| formula | symmetry | case | method | result |
|---|---|---|---|---|
| Sc4RuZnGa2 | R-3m | gold substituting for ruthenium, sublattice concentration 1/4 | optB88-vdW | density of states within about 0.4 eV of the Fermi energy 0.530 states/eV per atom |
| ScNbCo2Sb2 | Pmn21 | (010) facet, film thickness 8.4 Å | hybrid DFT (HSE06) | calculated band gap 0.5 eV |